Simulation summary

Task: estimate the rev-vdW-DF2//r²SCAN+rVV10 result for the reaction C4H7O2* + H2O → nPrCOOH + OH* at a full inhibitor layer of butanoic acid (bound by nPrCOOH + OH* → C4H7O2* + H2O; 5.0 per nm²) on amorphous HfO$_2$ surface bearing 6.7 OH groups per nm² (in-plane cell area 1.19 nm²) (remark: r2SCAN+rVV10 missed its lab check on layers' densities and losses; one patch of a glass that a learned potential made).
Answer: ΔE$_{rxn}$ (separated reactants → separated products) 1.09 eV